First-principles data

bare tungsten(110), full inhibitor layer of bis(dimethylamino)dimethylsilane (bound by SiMe2(NMe2)2 → SiC4H12N* + C2H6N*), 1.3 molecules per nm² in a 1.48 nm² surface cell by r2SCAN+rVV10 → mean length of the Si-W bonds to the surface 2.73 Å, mean length of the N-W bonds to the surface 2.28 Å, mean Bader charge of a molecule's largest adsorbed fragment -0.38 e, change in the cell's dipole moment from the uninhibited surface (positive if its positive end points outward) 1.54 e Å